DFT results

Q: What does rev-vdW-DF2 give for As2S2O (C2)?
A: The highest zone-center phonon frequency of the computed cell is 537.8 cm^-1.